First-principles data

- β-Ga2O3(010) slab in vacuum (10 cation layers, bulk space group C2/m), Miller indices based on a 12.2 × 3.0 × 5.8 Å unit cell, replacement of 3 O with 2 N, 2 such per 69 Å² cell on each surface: r2SCAN+rVV10 (remark: not checked against measurements; it may have no barrier to the lower form; only metastable) mean bond length of N bound to 3 cations (at the face with the lower vacuum level) 1.88 Å, mean Bader charge of N bound to 3 cations (at the face with the lower vacuum level) -1.52 e, mean bond length of N bound to 4 cations (at the face with the lower vacuum level) 1.99 Å, mean Bader charge of N bound to 4 cations (at the face with the lower vacuum level) -1.58 e, mean bond length of O bound to 2 cations (at the face with the lower vacuum level) 1.80 Å, mean Bader charge of O bound to 2 cations (at the face with the lower vacuum level) -1.20 e